Calculated properties

ilmenite-type sodium manganese trichloride, (10-11) slab, 16.2 Å thick film
functional: PBEsol+DMFT
largest paramagnetic-state d-shell local moment at long times: 4.881 μB
largest instantaneous d-shell moment m_inst: 4.892 μB

Nb3Ti5C8 in R3m, no. 160, B_C (site 2 of 8), 12.5% B doping
functional: PBEsol
density of states within about 0.4 eV of the Fermi energy: 0.269 states/eV per atom

Ti2Pd2In in P4/mbm, no. 127, (100) slab, 14.7 Å thick film
functional: LDA
density of states within about 0.2 eV of the Fermi energy: 1.118 states/eV per atom

Hf2TaNbGe2 in Immm, (001) surface, 14.7 Å film
functional: r2SCAN+SOC
density of states within about 0.2 eV of the Fermi energy: 0.496 states/eV per atom

Sr5MgZn2 in Fmmm, no. 69, La_Sr (9-fold site), 1 out of 20
functional: HSE06
density of states within about 0.4 eV of the Fermi energy: 0.942 states/eV per atom

HgZnO2 in I-42d, no. 122, (110) slab, 8.8 Å thick film
functional: vdW-DF3-opt1
theoretical min. direct gap: 1.183 eV

Mg2NiTe3 in P6322, no. 182
functional: r²SCAN
remark: not the ground state; doubtful
density of states within about 0.4 eV of the Fermi energy: 0.477 states/eV per atom
largest normal-mode wavenumber at the simulation cell's Brillouin-zone center: 269.6 cm⁻¹

Rb2Au2SeTe in Amm2, (010) surface, 3.5 Å film
functional: HSE06
remark: doubtful: the cells may differ in a second way, such as a distortion that only some of them made, so their differences needn't come from the stated change
theoretical bandgap: 2.2 eV